DFT (LDA) run on Mg3Hg2ZnSe6 in P3m1, no. 156 (remark: doubtful: the gap is so narrow that the bands may be inverted) finished: m_h* (harmonic average over directions) = 0.125 m₀
DFT-PBEsol run on AuAlSe2 in P2/c, no. 13 finished: m_h* (harmonic average over directions) = 0.371 m₀, isotropic shear modulus μ (Hill approximation) = 24.69 GPa, polycrystalline Young's modulus (Hill) = 65.62 GPa, maximum zone-centre phonon frequency ω_max of the modelled cell = 375.8 1/cm, Poisson's ratio (Hill) = 0.329, longitudinal acoustic velocity (polycrystalline average) = 3.624 km s⁻¹
mBJ run on LiTlS in P3m1, no. 156 finished: m_h* (harmonic average over directions) = 0.638 m₀
TASK run on Li2TeF6 in P-31m, no. 162 finished: m_h* (harmonic average over directions) = 1.660 m₀